DFT results

| formula | symmetry | case | functional | calculated band-gap energy [eV] |
|---|---|---|---|---|
| Ta3Mo5 | Imm2 | at 8 GPa | vdW-DF2 | 0.00 |
| Zn3S2Se | P63mc | at 2 gigapascals | evGW0@r2SCAN | 3.33 |